Calculated properties

We ran r2SCAN meta-GGA on CrSbTe in P2$_1$3 and found that its electron effective mass m* is 1.30 m₀. We ran r2SCAN+rVV10 on C$_{12}$H$_8$I$_4$N$_2$O$_2$Ru in P-1 and found that its electric field gradient V$_{zz}$ at Ru is 13.6 ×10²¹ V/m², its (V$_{xx}$ − V$_{yy}$)/V$_{zz}$ at the Ru site is 0.03, its size of the Ru NMR quadrupolar coupling C$_Q$ is 151 MHz and its max. NQR freq. (Ru) is 45.4 MHz.